Crystal, Case, Method, Remark, Result
bare Mo(110) surface, "C atom (bonded to H, 2 C and Ru, and to Mo of the surface) of intact adsorbed RuCp2, areal coverage of 0.89 per square nanometer", r2SCAN ΔSCF on r2SCAN+rVV10 geometries, "its lab check passed, but had no case like this; partly dissociated, with a bond stretched by over 18%", C 1s core-level binding energy relative to EF (calibrated against one experimental peak) 284.35 eV
α-cristobalite SiO2(101) with 4.9 single silanols per nm², "C atom (bonded to 3 H and O; one of 5 alike) of intact adsorbed Ta(OMe)5, coverage 0.61 per nm²", r2SCAN ΔSCF on r2SCAN+rVV10 geometries, "its lab check passed, but had no case like this", BE(C 1s) relative to E_vac of the surface prior to adsorption (single-line experimental calibration) 291.59 eV
bare (0001) β-Si3N4, "C atom (bonded to 3 H and N; C-N 1.49 Å; one of 2 alike) of intact adsorbed ZrCp(NMe2)3, areal coverage of 0.67 per square nanometer", PBEsol ΔSCF on r2SCAN+rVV10 geometries, "its lab check passed, but had no case like this; the surface is metastable, as it has a lower form; partly dissociated, with a bond stretched by over 18%", BE(C 1s) relative to E_vac of the surface prior to adsorption (single-line experimental calibration) 291.13 eV
clean monoclinic HfO2(-111) surface, "C atom (bonded to H and 2 C; one of 4 alike) of intact adsorbed benzotriazole, areal coverage of 0.76 per square nanometer", PBEsol ΔSCF on r2SCAN+rVV10 geometries, "its lab check passed, but had no case like this; at best metastable, as a reacted form is lower; less sure, as electrons probably drifted into a level that the hole pulls down", BE(C 1s) relative to E_vac of the surface prior to adsorption (single-line experimental calibration) 290.88 eV
bare amorphous Al2O3, "C atom (bonded to 3 H and Si; one of 3 alike) of intact adsorbed SiMe3(NMe2), coverage 0.90 per nm²", PBEsol ΔSCF on r2SCAN+rVV10 geometries, "its lab check passed, but had no case like this; one small patch, and a learned potential made the glass; at best metastable, as a reacted form is lower", BE(C 1s) relative to E_vac of the surface prior to adsorption (single-line experimental calibration) 290.26 eV
"hydroxylated monoclinic ZrO2(-111), with 4.5 bridging OH per nm²", "C atom (in C6H17HfN2O; bonded to 3 H and N; one of 2 alike) of the adsorbed product of the step O-Hf(NEtMe)3* + H2O → O-Hf(NEtMe)2(OH)* + HNEtMe (earlier: Hf(NEtMe)4 binds at O-H and loses NEtMe as HNEtMe), coverage 0.75 per nm²", PBEsol ΔSCF on r2SCAN+rVV10 geometries, "its lab check passed, but had no case like this; the product may have lower forms", BE(C 1s) relative to E_vac of the surface prior to adsorption (single-line experimental calibration) 290.38 eV